Calculated properties

DFT-r2SCAN run on tetragonal ScCu3S4 in I-42m finished: compression modulus = 78 GPa
r²SCAN+U run on tetragonal V2TaO6 in P4_2/mnm finished: magnetic moment = 0.3 μ_B/atom
r²SCAN+U run on orthorhombic Cu2SO4 in Fddd finished: mass per unit volume = 4.24 g/cm³, energy relative to competing phases = 39 meV per atom [measured: density 3.605 g/cm³]
r²SCANh run on Cu2BeSiTe4 in I-4 finished: theoretical smallest direct gap = 1.72 eV, theoretical SOC-corrected band gap = 1.23 eV, mass per unit volume = 5.60 g/cm³, energy relative to competing phases = -6 meV per atom
LAK run on tetragonal La3LiSe4 in I4/mmm finished: magnetic moment = 0.0 μ_B/atom
r²SCAN+rVV10 run on monoclinic Cs4Te3S3 (11-1) in P2_1/m finished: surface energy σ = 0.3 J/m2
rev-vdW-DF2 run on orthorhombic PdRb2Ge2S6 in Immm finished: mass per unit volume = 3.25 g/cm³, energy relative to competing phases = 99 meV per atom
DFT-HSE06 run on LaTiO2N in I212121 finished: theoretical smallest direct gap = 2.32 eV, theoretical SOC-corrected band gap = 2.28 eV
r²SCAN+U run on orthorhombic CuRbO in Cmcm finished: compression modulus = 27 GPa
DFT-HSE06 run on triclinic SnNaKSi3As6 in P-1 finished: theoretical VBM–CBM gap = 1.5 eV
r²SCAN+rVV10 run on orthorhombic SnAs in Pnnm finished: magnetic moment = 0.0 μ_B/atom
DFT-r2SCAN run on monoclinic NbLiO2F2 (011) in P2_1 finished: surface energy σ = 0.6 J/m2
DFT-r2SCAN run on VRhB3 in Cmcm finished: rms Fermi velocity = 3.87 10⁵ m/s, a-axis plasma frequency = 4.21 eV, plasma frequency ω_p along b = 2.88 eV, plasma frequency for light polarized along c = 4.08 eV
r²SCAN+U run on monoclinic PtMgCu2O4 in P2/m finished: E_f = -1.3 eV atom⁻¹
r²SCAN+U run on rhombohedral CuCsO2 in R-3 finished: theoretical VBM–CBM gap = 0.9 eV
Eliashberg theory (on r²SCAN's linear response, with PBEsol's spin-orbit correction) run on rhombohedral WB2 in R-3m, spin-orbit: if heavy finished: r2SCAN-based isotropic Migdal–Eliashberg critical temperature corrected for spin-orbit interaction where applicable = 2.4 K, superconducting transition temperature from anisotropic Eliashberg theory in r2SCAN, including any correction for spin-orbit coupling = 2.9 K, total EPC strength = 0.52, logarithmic average phonon frequency ω_log = 29.0 meV, electronic heat capacity coefficient calculated with r2SCAN, after any correction for spin-orbit interaction = 3.33 mJ/(mol K²), r2SCAN London penetration depth λ_L in the clean limit, including any SOC correction = 36 nm
strained cells' levels (r²SCAN, without spin-orbit coupling) run on Co3RhSn3Ge3Te6 in R-3, temperature: 300, bands: hse06, carriers: electrons, doping: 19 finished: deformation potential Ξ of the conduction band = 2.4 eV
Boltzmann equation in r²SCAN run on monoclinic LaSiAs2P in P2_1, temperature: 300 finished: κ_l,avg (300 K, phonon BTE, r2SCAN) = 4.60 W m-1 K-1, smallest principal value of the lattice thermal conductivity tensor at 300 K from the Boltzmann transport equation with r²SCAN = 2.74 W m-1 K-1, max/min LTC anisotropy at 300 K (DFT-r2SCAN + BTE) = 2.49, average relative linewidth ⟨Γ/ω⟩ at 300 K from the r2SCAN phonon Boltzmann equation = 0.69 %, proportion of κ_L due to wave-like phonon tunnelling at 300 K (Boltzmann equation, r2SCAN) = 2.61 %
DFT-HSE06 run on tetragonal NdTeCl in P4/nmm (remark: 4f moments left out) finished: magnetic moment = 0.0 μ_B/atom
DFT-r2SCAN run on MnGaSi in I4/mmm finished: ρ_ph(300 K) along the best-conducting direction (r2SCAN, SOC-corrected where applicable) = 27.65 micro-ohm cm
isotropic Eliashberg theory in r²SCAN run on hexagonal BeCo3Ti3B2 in P-62m, spin-orbit: if heavy finished: r2SCAN-based isotropic Migdal–Eliashberg critical temperature corrected for spin-orbit interaction where applicable = 0.0 K
DFT-HSE06 run on orthorhombic Ga5InN6 in Pmn2_1 finished: E_f = -0.4 eV atom⁻¹
DFT-r2SCAN run on cubic Ru2GdSb in Fm-3m (remark: the magnetic order is undecided) finished: magnetic moment = 0.0 μ_B/atom
r²SCAN with the gap of HSE06, with independent particles run on Sc5Zr4TiCo5Ni5As10 in R3m finished: optical constant k of the film at 365 nm = 2.44, thin-film refractive index (n) at λ = 365 nm = 4.02